{"formula": "ZB InP", "case": "V_In defect, charge -1, spin 1, about C2v symmetry, nucleus: In with 4 P at 2.51 to 2.59 Å, 4.91 Å from the atom with the most spin, mean of 2 alike", "xc": "r2SCAN on HSE06 geometries", "remark": "a lower, rearranged state exists; the ground state is unsure; the isotropic part lacks core polarization; in a test radical the isotropic part was over 25% off the all-electron value", "isotropic ¹¹⁵In hyperfine coupling a [MHz]": -14.5, "axial ¹¹⁵In hyperfine coupling b (A∥ = a + 2b) [MHz]": -0.34}